When the neutral point defect Sn_{Nb} (14-fold site) in Nb₆FeSn₂ (P31m, no. 157) (27-atom supercell, referenced to the pure elements) is calculated with r²SCAN, the E_f is 0.57 eV.